Calculated properties

| Formula | Space group | measured | Method | Calculated E_gap [eV] |
|---|---|---|---|---|
| LiNbIr8 | Cm | - | HSE06 | 0.00 |
| Rb2Te5 | P212121, no. 19 | - | HSE06 | 1.09 |
| KNbS2 | P63/mmc, no. 194 | - | DD-r²SCANH with spin-orbit coupling | 1.36 |
| SrBi2O4 | C2/c, no. 15 | - | HSE06+D3 | 3.73 |
| PbSbS2F | C2/m | - | HSE06+D3 | 1.76 |
| CaPbSnSe3 | P3m1, no. 156 | - | HSE06 | 1.01 |
| Cs3AsTe4 | Pnma, no. 62 | - | r²SCAN+rVV10 | 0.62 |
| YAgMgTe3 | R3m, no. 160 | - | r²SCANh | 2.08 |
| FeOs2GaAlSi3 | P-1, no. 2 | - | HSE06 | 0.99 |
| Cd3Zn2TeSe4 | Imm2, no. 44 | - | an optimally tuned hybrid with spin-orbit coupling | 1.66 |
| GeSeS | Pmmn, no. 59 | - | HSE06 | 1.04 |
| CrMnSi4 | C222 | - | r2SCAN | 0.00 |
| Li5Au3Ti4O12 | C2/m | - | HSE06 | 1.94 |
| Zn4Be3Si3O13 | P-43n, no. 218 | - | r2SCAN | 3.83 |
| scandium(III) oxide | Pna21, no. 33 | Sc2O3 (Ia-3): band gap = 5.9 eV (single crystal) | HSE06 | 5.99 |
| ordered Mg0.5Cd0.5Te2 | R-3, no. 148 | - | HSE06 | 1.42 |
| Ba2MgBi2F2 | P4/nmm | - | r²SCAN+rVV10 | 0.00 |
| HfZr2GeO8 | I-42m | - | HSE06 | 5.78 |
| LiCu5HfWTe8 | Imm2, no. 44 | - | HSE06 | 1.21 |
| chalcopyrite copper aluminium ditelluride | - | band gap = 2.06 eV (approximate) | HSE06 | 2.20 |
| SnSb5Te4 | I4/mmm | - | r²SCAN+rVV10 | 0.00 |
| BaLaScZrO6 | C2/m, no. 12 | - | r2SCAN | 4.07 |
| rutile hafnium dioxide | P42/mnm, no. 136 | HfO2 (phase not stated): band gap = 5.6 eV (approximate, gate dielectric) | PBE0 | 6.42 |
| ZnPtF6 | R-3, no. 148 | - | HSE06 | 4.37 |